DFT results

Compound & Space group & System & Theory & Result \\
\hline
(10$\bar{1}$0)-oriented LiMgNiZn$_{3}$ surface & P6$_{3}$mc & - & RPBE & H adsorption energy (RPBE) -0.13 eV \\
(111)-oriented PtCu$_{2}$Zn surface & P4/mmm & slab: large & RPBE & H adsorption energy (RPBE) -0.34 eV; *CH$_{3}$ adsorption energy ΔE from RPBE 0.88 eV; RPBE-calculated ΔE$_{ads}$(H) − ΔE$_{ads}$(CH$_{3}$) -1.22 eV \\